Simulation summary

[PBEsol] BaCo₂PAs (I4mm): formation energy = -0.77 eV per atom
[PBEsol] AuInTe2 (P3m1): formation energy = -0.13 eV per atom
[PBEsol] Ni₃Cu₃Sn₂ (Pmm2) (remark: doubtful: it includes the strain energy of another functional's geometry): formation energy = -0.11 eV per atom
[r2SCAN] TaV₃C₄ (Pm3̄m): formation energy = -0.58 eV per atom